Simulation summary

When the point defect Os_{C} in C [Fd-3m] (charge +1, spin 1/2, about D2d symmetry, nucleus: C with 3 C at 1.51 to 1.52 Å and 1 Os at 1.83 Å, 1.83 Å from the atom with the most spin, mean of 4 alike) is calculated with PBEsol on HSE06 geometries (remark: not a gapped ground state in this method), the ¹³C Fermi contact term a is -7.09 MHz, the dipolar ¹³C hyperfine coupling constant T (A∥ = a_iso + 2T) is 1.03 MHz and the spin density integrated over the atom's Voronoi cell is 0.015 electrons.

We ran PBEsol on HSE06 geometries on the Mg_{Si}–O_{i} pair in 4H-SiC (4H polytype, charge +1, spin 1/2, on the quasi-cubic site of Si, about C1 symmetry, nucleus: C with 3 Si at 1.82 to 1.83 Å and 1 Mg at 2.02 Å, 3.52 Å from the atom with the most spin) and found that its ¹³C Fermi contact term a is 6.22 MHz, its dipolar ¹³C hyperfine coupling constant T (A∥ = a_iso + 2T) is 10.4 MHz and its spin density integrated over the atom's Voronoi cell is 0.105 electrons.

When the C_{O}–Ga_{Hf} pair in Hf1 O4 Zr1 [Pc] (polar orthorhombic phase, Hf and Zr in alternate (001) planes, charge 0, spin 1/2, on the O site with 2 Hf and 1 Zr at a mean 2.11 Å, about C1 symmetry, nucleus: C with 1 O at 1.44 Å, 1 Ga at 1.90 Å and 1 Zr at 2.31 Å, part of the defect and with the most spin) is calculated with PBEsol on HSE06 geometries (remark: this charge is never the stable one), the ¹³C Fermi contact term a is 70.7 MHz, the dipolar ¹³C hyperfine coupling constant T (A∥ = a_iso + 2T) is 63.9 MHz and the spin density integrated over the atom's Voronoi cell is 0.700 electrons.

When the C_{O}–C_{O} pair in baddeleyite (ZrO2) (charge -1, spin 1/2, on the O site with 4 Zr at a mean 2.21 Å and the O site with 3 Zr at a mean 2.09 Å, about C1 symmetry, nucleus: C with 1 C at 1.44 Å and 3 Zr at 2.17 to 2.26 Å, part of the defect and with the most spin) is calculated with DD-PBE0 on HSE06 geometries (remark: this charge is never the stable one), the ¹³C Fermi contact term a is 17.6 MHz, the dipolar ¹³C hyperfine coupling constant T (A∥ = a_iso + 2T) is 28.1 MHz and the spin density integrated over the atom's Voronoi cell is 0.354 electrons.